Computed values

r2SCAN gives YNi4B (0001) (space group P6/mmm) (remark: on the Ni side of (0001), next to Ni) a dissociation barrier of adsorbed H2 (r2SCAN) of 0.03 eV, a r2SCAN energy of H2 fragments coadsorbed on neighboring sites of -1.23 eV and an E_TS(H2 dissociation, r²SCAN) of -0.27 eV.